| Formula | Space group | Functional | Density [g/cm³] | Energy above competing phases [meV/atom] | Cohesive energy [eV/atom] | States at Fermi level [per eV per atom] |
|---|---|---|---|---|---|---|
| ordered Hf0.5Ti1.5N | Amm2, #38 | r2SCAN | 7.42 | 30 | 6.40 | 0.45 |